HSE06 gives AgCu₂SbSe₄ [#121] a lowest optical phonon at the zone centre (negative if imaginary) of 33.03 cm⁻¹.

PBEsol predicts that LaScAl₂O₆ [#44] has a lowest optical phonon at the zone centre (negative if imaginary) of -124.0 cm⁻¹, a mean electronic relative permittivity of 4.622 and a long-wavelength refractive index (mean over directions) of 2.150.

PBEsol predicts that Sn₅S₃Se₂ [#71] has a lowest optical phonon at the zone centre (negative if imaginary) of -33.38 cm⁻¹.

AM05 gives wurtzite CdO (uniaxial [112̄0] strain of +2%) a lowest optical phonon at the zone centre (negative if imaginary) of 67.08 cm⁻¹.

PET-OMat-S (machine-learned potential) predicts that Ga₄Al₃P₄As₃ [#44] has a lowest optical phonon at the zone centre (negative if imaginary) of 52.49 cm⁻¹.

PBEsol gives In₂GaN₃ [#71] a lowest optical phonon at the zone centre (negative if imaginary) of -148.2 cm⁻¹.

PBEsol predicts that Ba₅Sb₂OSe [#123] has a lowest optical phonon at the zone centre (negative if imaginary) of -89.88 cm⁻¹.

PBEsol gives Au₃Cu₂ [#164] a lowest optical phonon at the zone centre (negative if imaginary) of 74.06 cm⁻¹.

LDA gives Zr₂Mn [#139] a lowest optical phonon at the zone centre (negative if imaginary) of 113.0 cm⁻¹.

PBEsol gives CaSnC2O6 [R-3] a lowest optical phonon at the zone centre (negative if imaginary) of 29.56 cm⁻¹, a mean electronic relative permittivity of 3.634, a long-wavelength refractive index (mean over directions) of 1.906 and a birefringence (extraordinary less ordinary index) of -0.298.

MACE-MPA-0 (machine-learned potential) gives CsMg₃CdAs₃ [#25] a lowest optical phonon at the zone centre (negative if imaginary) of 29.53 cm⁻¹.

SevenNet-l3i5 (machine-learned potential) gives Mg2CrN3 [C2/c] a lowest optical phonon at the zone centre (negative if imaginary) of -162.4 cm⁻¹.

LDA predicts that CO₂ [#136] (under 1.5 GPa pressure) has a lowest optical phonon at the zone centre (negative if imaginary) of 150.9 cm⁻¹.

SevenNet-0 (machine-learned potential) predicts that Ba₃Bi₂P₄ [#15] (remark: doubtful: it relaxed to a cell whose proportions differ from the given one's by over 8%) has a lowest optical phonon at the zone centre (negative if imaginary) of 39.51 cm⁻¹.

PBEsol predicts that Ba₂MgS₃ [#164] has a lowest optical phonon at the zone centre (negative if imaginary) of 65.55 cm⁻¹.

PET-OMat-S (machine-learned potential) predicts that ScZrCoSi₂ [#12] has a lowest optical phonon at the zone centre (negative if imaginary) of 121.5 cm⁻¹.

PET-OMat-S (machine-learned potential) predicts that NbCo₄Ga₃ [#139] has a lowest optical phonon at the zone centre (negative if imaginary) of 132.8 cm⁻¹.

r2SCAN predicts that Cr₂FeGaN [#123] (remark: doubtful) has a lowest optical phonon at the zone centre (negative if imaginary) of 146.9 cm⁻¹.

MACE-MPA-0 (machine-learned potential) gives Ti2MnFePd2Al2 [P-4m2] a lowest optical phonon at the zone centre (negative if imaginary) of 92.23 cm⁻¹.

PBEsol gives BaGe₅ [#191] a lowest optical phonon at the zone centre (negative if imaginary) of 49.66 cm⁻¹.

PET-MAD-S 1.6 (machine-learned potential) predicts that W₄VB₆ [#65] has a lowest optical phonon at the zone centre (negative if imaginary) of 95.83 cm⁻¹.

PET-MAD-S 1.6 (machine-learned potential) predicts that Sn₄CdTe₅ [#187] has a lowest optical phonon at the zone centre (negative if imaginary) of 14.54 cm⁻¹.

HSE06 gives MoAl₈ [#139] a lowest optical phonon at the zone centre (negative if imaginary) of 97.82 cm⁻¹.

GFN1-xTB (tight binding) gives Ge₉Si₂C [#156] a lowest optical phonon at the zone centre (negative if imaginary) of 25.10 cm⁻¹.